Calculated properties

| compound | space group | system | method | remark | result |
|---|---|---|---|---|---|
| o-hafnium oxide | #29 | N dopant on an O site paired with a N dopant on an O site (NO–NO), lowest-energy configuration for each charge state | DD-r2SCAN | the spin is unsure; a doubtful electronic state; not checked against measurements | ΔV_rel (q = +2, EF = EV) 7.0 Å³; V_rel (q = +2, EF = CBM) 10.6 Å³; dE_f/dε_∥ ((001) biaxial strain, tension positive, charge state +2, EF = E_VBM) -99 meV/%; first derivative of the defect formation energy with respect to tensile strain, [100] uniaxial stress, q = +2, Fermi level pinned at the top of the valence band -20 meV/% |
| formation of SiH3* and Cl* from SiH3Cl* on the Ni/Si-terminated NiSi(111) slab with PF3 preadsorbed at a surface density of 2.6 nm⁻² | - | cell cross-section 1.16 nm^2 | rev-vdW-DF2 | this method missed its lab check on clean surfaces' barriers; any barrier to entering the layer is left out | apparent activation energy relative to the gas-phase reactant 0.23 eV |
| antipolar orthorhombic (Pbca) ZrO2 with Sc on 6.25% of the cation sites and Cl on 3.12% of the anion sites | - | stress-free, one quasi-random Zr30Sc2O62Cl2 cell | DFT (r2SCAN) | not checked against measurements | short lattice constant of the pseudocubic cell 5.070 Å; middle pseudocubic lattice parameter 5.124 Å; longest pseudocubic lattice constant 5.296 Å |
| clean monoclinic ZrO2(-111) surface | - | W atom (in F4W; bonded to 4 F, and to 2 O of the surface) of the adsorbed product of the step WF5* → WF4* + F* (earlier: WF6 dissociates at its bond to F), areal coverage of 0.75 per square nanometer | PBEsol ΔSCF on r2SCAN+rVV10 geometries | not checked against measurements; the product may have lower forms; less sure, as electrons probably drifted into a level that the hole pulls down; less sure for a transition metal in a compound | shift in W 4f7/2 core ionisation energy relative to tungsten attached to 6 F in WF6 gas -4.12 eV |
| (101) surface of α-cristobalite SiO2 with 4.9 Q³ silanols/nm² | - | band of the O-H stretch of OH bonded to Hf (the 2nd highest in wavenumber of 3 such; one mode per cell) at the reacting site before the step Hf-O-H* + Hf(NMe2)4 → Hf-O-Hf(NMe2)3* + HNMe2 (earlier: HfCl4 binds at O-H and loses Cl as HCl, then H2O replaces the grafted group's Cl with OH, releasing HCl (three times)), supercell cross-section 1.6 nm² | rev-vdW-DF2 | such values missed their lab check in r2SCAN+rVV10 | band position (harmonic approximation) 3728 cm^-1 |
| Bi substituted at the Ru position in non-crystalline Ru50Zr50 | - | mean across local environments, one per site | DFT (r2SCAN) | not checked against measurements; a learned potential made the glass | substitutional energy with respect to bulk bismuth and bulk ruthenium 0.61 eV |
| Zn2SnO4 (P4122) with Sb at 3.1×10²¹ cm⁻³ on 25% of Sn sites | - | periodic charge-neutral doping, pristine r2SCAN lattice constants, SOC not included | DFT (r2SCAN) | not checked against measurements | change in energy with doping of the lowest level arising from valence band edge splitting -0.281 eV; Bloch spectral weight of the lowest level of the split VBM 21 %; doping-induced shift of the second-lowest sublevel of the split valence band edge -0.063 eV; spectral weight of the second-lowest sublevel of the split valence band edge 50 %; shift of the third-lowest valence-band-edge sublevel upon doping 0.022 eV; spectral weight of the third-lowest component of the split valence band edge 27 % |
| the gas-phase protolysis Ir(Me-amd)(CO)2 + HCOOH → Ir(HCOO)(CO)2 + HMe-amd | - | HMe-amd: N,N'-dimethylacetamidine, Me-amd: N,N'-dimethylacetamidinate | ωB97X-D3(BJ) | - | Ir-O bond length in the first product (bond formed by the reaction) 2.12 Å; Mayer bond order of the first product's new iridium–oxygen bond 0.88; partial atomic charge (Hirshfeld) on Ir in product 1 0.12 e; r_H–N (new bond in product 2) 1.00 Å; Mayer bond order of the second product's new hydrogen–nitrogen bond 0.97 |
| BaF2(111) | - | ligand transfer F* + Hacac → acac* + HF, which hands acac to a top Ba atom (originally bonded to 7 F), 1.48 nm² cell | r2SCAN+rVV10 | - | length of the O–Ba bond formed in the reaction, in the product geometry 3.01 Å |
| decomposition of surface-bound Ni(NO) to Ni* and NO* on Al-terminated NiAl (100) | - | - | optB88-vdW//rev-vdW-DF2 | this method puts whole depositions too far uphill | reaction energy with each species adsorbed separately -1.50 eV |
| W (tungsten) | #229 | surface step with line direction [010] on the (100) plane, vicinal model: unreconstructed (501), single-height steps, terrace width = 7.9 Å | RPBE on rescaled PBEsol geometries | such dipoles came out smaller than the few measured ones | step dipole moment per repeat unit (positive when it reduces the work function) 0.056 D |
| (111)A-oriented GaAs with a clean 2×2 surface | - | reaction H2S(g) → SH* + H* (dissociative adsorption; SH goes to the Ga atom and H to the As atom) at two bonded surface atoms (bare Ga and bare As), periodic surface cell, 1.66 nm² | ωB97M-V//r2SCAN+rVV10 | not checked against measurements | E_ads before reaction (negative = bound) -0.42 eV; energy of the product relative to the separated reactants -0.64 eV |
| H_i in a-Ga-Zn-O (Ga:Zn = 1:5) | - | simulation cell of 150 atoms, sample ID 2 | DD-PBE0 + transition-state theory with r2SCAN prefactors | a learned potential made the glass; the activation energy is too high, to judge by measurements | activation energy for defect diffusion (charge +1, 100–400 °C) 1.66 eV; Arrhenius pre-exponential of the diffusivity as log10(D0 in cm²/s), q = +1, T = 100–400 °C -0.5 |
| Ge(100)-(2×1), with one H on each dimer atom | - | etch step (*Ge)2(*GeH)Ge• + CCl4(g) → (*Ge)2(*GeH)GeCl + CCl3(g) (the dangling bond taking Cl from CCl4), 1.28 nm² cell | transition-state theory on r2SCAN+rVV10 | this method missed its lab check on barriers; semilocal DFT tends to lower or remove radicals' barriers | log10 of the reaction rate per free site in s⁻¹ from the gas phase at 1 Torr and 250 °C 4.5; log10 of the reaction rate per free site in s⁻¹ from the gas phase at 1 Torr and 600 °C 3.8 |
| reaction Al(CH3)* + H* → Al* + CH4* on Al-terminated D023-ZrAl3(110) | - | - | r2SCAN+rVV10//rev-vdW-DF2 | the same calculation in rev-vdW-DF2 missed its lab check | reaction barrier referenced to the separately adsorbed reactants 2.04 eV |
| TiN(001)/HfO2(010)/TiN(001) heterostructure with HfO2 in the monoclinic phase | - | O atom (bonded to 1 Si at 1.68 Å, 2 Hf at 2.18 to 2.26 Å and 1 Ti at 2.34 Å; bonded to the added Si; 2.3 Å into the monoclinic HfO2(010) from the electrode's outer plane) at Si on Hf's site (3.1 Å into the monoclinic HfO2(010) from the electrode's outer plane) in a stack | r2SCAN ΔSCF | atoms' shifts narrowly missed their lab check; one small model of the interface; the stack has a lower, rebuilt form; includes a wider rearrangement of the stack; the oxide's binding energies are probably too high | Fermi-level-referenced O 1s binding energy (calibrated with one measured line) 532.80 eV |